First-principles data

compound & symmetry & method & mean interband ε2 from 800 to 2500 nm \\
\hline
IrNb$_4$S$_8$ & #194 & r²SCAN & 13 \\
ZrAl$_2$Si & #139 & r²SCAN & 26 \\